| Formula | Space group | Case | Functional | Remark | Result |
|---|---|---|---|---|---|
| wurtzite AlN | - | O substitutional on N next to a Si substitutional on Al (ON–SiAl), charge -1, spin 1/2, about Cs symmetry, nucleus: N with 4 Al at 1.88 to 1.90 Å, 3.62 Å from the atom with the most spin, mean of 2 alike | r2SCAN on HSE06 geometries | in a test radical the isotropic part was over 25% off the all-electron value | isotropic hyperfine parameter A_iso of ¹⁴N 19.3 MHz; nitrogen-14 anisotropic hyperfine parameter (A∥ − a)/2 1.32 MHz |
| h-BN | P6_3/mmc | N antisite on the B site next to a B vacancy defect (NB–VB), at the measured lattice, charge -2, spin 1/2, about C1 symmetry, nucleus: N with 1 N at 1.42 Å and 2 B at 1.44 to 1.47 Å, 1.42 Å from the atom with the most spin | DD-PBE0 on HSE06 geometries | - | isotropic hyperfine parameter A_iso of ¹⁴N -1.66 MHz; nitrogen-14 anisotropic hyperfine parameter (A∥ − a)/2 2.08 MHz; CQ(¹⁴N) 4.88 MHz; atomic spin population (Voronoi partitioning) 0.031 electrons |
| wurtzite GaN | - | Re substitutional on Ga (ReGa), charge +3, spin 1/2, about Cs symmetry, nucleus: N with 1 Re at 1.87 Å and 3 Ga at 2.05 to 2.11 Å, 1.87 Å from the atom with the most spin, mean of 2 alike | r2SCAN on HSE06 geometries | in a test radical the isotropic part was over 25% off the all-electron value | isotropic hyperfine parameter A_iso of ¹⁴N 1.00 MHz; nitrogen-14 anisotropic hyperfine parameter (A∥ − a)/2 3.08 MHz |